DFT results

HfFe5 (space group F-43m, No. 216) (+2.4% uniaxial strain along [110]) was studied in HSE06, where its calculated energy band gap equals 0.00 eV.

BaSrAu2P2 (space group P-3m1, No. 164) (on the lattice of BaSrAg2P2) was studied in PBEsol (remark: without LO-TO splitting), where its highest optical phonon frequency at Γ equals 201 cm^-1.

Re3Si4 (space group I4/mmm, No. 139) was studied in PBEsol, where its V/N equals 13.0 A^3/atom.

TiTa3Si2 (space group Fmm2, No. 42) (+0.5% biaxial strain in the (001) plane) was studied in r2SCAN, where its longest Ti bond length in the first coordination shell equals 3.310 angstrom and its ε_zz (z normal to the (001) plane) equals -0.301 %.

P4Te3 (space group R-3m, No. 166) (at 1.5 GPa) was studied in LDA, where its average DOS within approximately ±0.2 eV of the Fermi level equals 0.185 states/eV per atom.

Within SevenNet-l3i5 (machine-learned potential), Lu2HfO5 (space group C2/c, No. 15) (remark: without LO-TO splitting) is found to have a highest optical phonon frequency at Γ of 690 cm^-1.

Within WC, ZrNi2Al (space group P63/mmc) is found to have an E_form of -0.64 eV/atom.

Within HSE06, TiSnS3Se (space group C2/m) (remark: doubtful) is found to have a calculated E_g^dir of 0.383 eV.

Within HSE06, SrPbWMoO8 (space group I-4, No. 82) is found to have a V/N of 15.0 A^3/atom.

Mg2LiAlSe4 (space group Cm, No. 8) was studied in mTASK, where its conduction-band effective mass equals 0.38 m0.

RbCdAs (space group P4/nmm, No. 129) (on the lattice of KCdAs) was studied in TPSSh, where its calculated energy band gap equals 1.06 eV.

Within PBEsol, Ba3SrCa2S6 (space group Cm) (remark: doubtful) is found to have a conduction-band effective mass of 0.42 m0.